Calculated properties

Task: estimate the r2SCAN+rVV10 result for a surface Si atom (bonded to O and 2 Si, and to O of the adsorbate; 1.5 Å below the adsorbate-free surface's top heavy atom) beside reacted CF3COOH (inserted into a surface Si-Si bond) on (2×1)-reconstructed Si(100) surface with one Si–OH and one Si–H per dimer, all Si–OH on the same side of the row (coverage 0.85 per nm²) (remark: other products may be lower).
Answer: bond length Si-O 1.65 Å, shortest bond length Si-Si 2.32 Å, longest bond length Si-Si 2.37 Å and bond length Si-O (to the adsorbate) 1.67 Å